First-principles data

TiW2NbC4 (space group Pmm2)
functional: SCAN
density of states within about 0.2 eV of the Fermi level: 0.522 states/eV per atom

InGaP2 (space group R3m), -1% biaxial strain in the (0001) plane
functional: GGA-PBE
volume: 23.3 Å³ per atom

Cd₂STe (space group P4̄m2, #115)
functional: GGA-PBE
lowest optical phonon at the zone centre (negative if imaginary): 43.16 cm⁻¹

CaNi2SnO6 (space group Amm2)
functional: r²SCAN
largest spin moment on one atom: 0.990 μB

Ba₂RuSnO₆ (space group P4/mmm, #123), biaxially strained by -1% in the (001) plane
functional: MACE-MPA-0 (machine-learned potential)
volume: 13.9 Å³ per atom

Na2MnTiF8 (space group I-4)
functional: PBE+U
volume: 13.0 Å³ per atom

copper indium selenide (CuInSe₂) (space group P3m1, #156), biaxially strained by +1% in the (0001) plane
functional: GGA-PBEsol
strain normal to the (0001) plane: -0.631 %

Pb₂ZrSnO₆ (space group Fm3̄m, #225), under 5 GPa pressure
functional: AM05
volume: 13.4 Å³ per atom